Simulation summary

When NiPtSi₄Ta₂ in Pm, No. 6 is calculated with DFT-PBE, the average DOS within approximately ±0.2 eV of the Fermi level is 0.502 states/eV per atom.